Calculated properties

When self-trapped holes (a peroxide at charge +2) in amorphous In-Zn oxide (In:Zn = 1:2) (on atoms within a few Å of an O site at the top of the valence band, originally bonded to Zn at 1.91 Å, Zn at 2.00 Å, In at 2.11 Å, Zn at 2.40 Å) is calculated with DFT-HSE06 (remark: a learned potential made the glass; not checked against measurements, and a related check on crystals missed; a single hole may be bound too weakly; one site in one model), the effective correlation energy U is -0.55 eV.
When the gas-phase dissociation SnH2(NMe3)⁺ → SnH2⁺ (as loosely held pieces) + NMe3 is calculated with ωB97M-V//ωB97X-D3(BJ) (remark: not checked against measurements), the dissociation energy at 0 K is 1.75 eV.
When the gas-phase reaction SiH3(NiPr2) → SiH(NiPr2) + H2 is calculated with r2SCAN-D4//PBE0-D3(BJ), the reaction enthalpy at 298 K is 154.4 kJ/mol.
We ran HSE06-D3(BJ)//r2SCAN+rVV10 on the reaction Br* + H* → HBr(g) (recombinative desorption) at two neighbouring top atoms (Ge-Br and Ge-H) on Si(111) with H termination away from the reaction site (surface cell area 1.15 nm²) (remark: not checked against measurements) and found that its reaction energy (to the separated products) is 2.74 eV, its reaction energy (to the adsorbed products, before desorption) is 2.41 eV and its desorption energy of the gaseous product is 0.33 eV.